| formula | symmetry | method | B0 [GPa] |
|---|---|---|---|
| SrRhSn2 | Cmcm, #63 | r²SCAN | 70 |
| Na2H2P2O6·6H2O | C2/c | r²SCAN+rVV10 | 34 |
| Ba4Hf3O10 | I4/mmm, #139 | r²SCAN | 143 |
| CaNTe | P21/c | r²SCAN+rVV10 | 25 |